We ran PBE0@PBE on a sheet of TlAlBr4 (C2/m) (1 layer) and found that its ionization energy is 7.32 eV.